Simulation summary

## 2H-WS2 (P63/mmc) with Sn on 4.17% of the W sites (7.7×10²⁰ cm⁻³), bulk layered crystal, periodic array of neutral dopants, at the undoped r2SCAN+rVV10 lattice, no spin-orbit coupling
HSE06 on r²SCAN+rVV10 geometries results
remark: not checked against measurements; its carriers are neither clearly free nor bound
host-core-aligned shift of the conduction band minimum (CBM) with doping: 0.031 eV
unfolded spectral weight of the conduction band minimum: 90 %
fraction of the conduction band edge state on tin: 2.6 %